Relaxed structures from a DFT study of the reaction WCl6* → WCl5* + Cl* on Si-terminated tetragonal WSi2(112) precovered with 4.8 CH3 per nm²

They can include metastable forms and reference structures, such as a clean host or a free molecule. Learned potentials proposed many of the starting structures, and made any amorphous part.

A slab (C6H18Si60W24), relaxed in rev-vdW-DF2 with the first 48 atoms held:
108
Lattice="12.8777 0 0 -3.2607 9.6582 0 0 0 30" pbc="T T F"
Si 3.079 3.092 6
Si 9.518 3.092 6
Si -0.154 6.311 6
Si 6.285 6.311 6
Si 3.051 9.531 6
Si 9.49 9.531 6
Si 5.51 2.3 6.67
Si 11.949 2.3 6.67
Si 2.276 5.519 6.67
Si 8.715 5.519 6.67
Si -0.957 8.739 6.67
Si 5.482 8.739 6.67
W 1.479 1.485 7.321
W 7.918 1.485 7.321
W 4.685 4.705 7.321
W 11.124 4.705 7.321
W 1.451 7.924 7.321
W 7.89 7.924 7.321
Si 3.887 0.671 7.973
Si 10.326 0.671 7.973
Si 0.654 3.89 7.973
Si 7.093 3.89 7.973
Si 3.86 7.109 7.973
Si 10.299 7.109 7.973
Si 3.085 3.098 8.643
Si 9.524 3.098 8.643
Si -0.148 6.317 8.643
Si 6.29 6.317 8.643
Si 3.057 9.537 8.643
Si 9.496 9.537 8.643
W 5.493 2.283 9.294
W 11.932 2.283 9.294
W 2.26 5.503 9.294
W 8.699 5.503 9.294
W -0.973 8.722 9.294
W 5.465 8.722 9.294
Si 1.462 1.468 9.946
Si 7.901 1.468 9.946
Si 4.668 4.688 9.946
Si 11.107 4.688 9.946
Si 1.435 7.907 9.946
Si 7.874 7.907 9.946
Si 3.893 0.676 10.616
Si 10.332 0.676 10.616
Si 0.66 3.896 10.616
Si 7.099 3.896 10.616
Si 3.866 7.115 10.616
Si 10.304 7.115 10.616
W 3.078 3.087 11.234
W 9.528 3.101 11.256
W -0.149 6.318 11.255
W 6.281 6.317 11.264
W 3.057 9.531 11.258
W 9.5 9.538 11.268
Si 5.478 2.298 11.905
Si 11.96 2.29 11.898
Si 2.234 5.531 11.871
Si 8.72 5.521 11.884
Si -0.953 8.746 11.902
Si 5.48 8.736 11.886
Si 1.501 1.509 12.738
Si 4.732 4.662 12.656
Si 7.888 1.457 12.78
Si 11.097 4.678 12.782
Si 1.421 7.898 12.823
Si 7.866 7.897 12.828
W 10.337 0.689 13.133
W 7.12 3.909 13.138
W 10.319 7.123 13.13
W 3.912 0.709 13.158
W 0.666 3.902 13.166
W 3.898 7.133 13.166
Si 9.473 3.057 13.856
Si -0.191 6.241 13.878
Si 6.266 6.265 13.875
Si 3.027 9.492 13.862
Si 9.476 9.508 13.865
Si 2.742 5.137 14.199
Si 5.625 2.288 14.508
Si 11.89 2.397 14.524
Si 2.833 2.725 14.486
Si 8.759 5.581 14.505
Si -0.818 8.667 14.526
Si 5.557 8.784 14.515
C 2.4 2.514 16.337
H 1.571 1.797 16.422
C 5.863 2.239 16.402
C 11.733 2.383 16.43
C 8.751 5.562 16.408
C -0.788 8.504 16.426
C 5.551 8.74 16.416
H 6.947 2.169 16.59
H 10.69 2.174 16.713
H 0.251 8.319 16.745
H 8.517 0.071 16.803
H -0.84 3.354 16.85
H 2.067 3.469 16.771
H 7.994 4.872 16.81
H 9.746 5.257 16.772
H 8.549 6.578 16.783
H -1.416 7.663 16.753
H 4.861 7.979 16.806
H 6.571 8.529 16.776
H 5.36 1.384 16.877
H -0.511 1.6 16.872
H 3.247 2.129 16.92
H 5.504 3.175 16.857
H -1.134 9.425 16.915
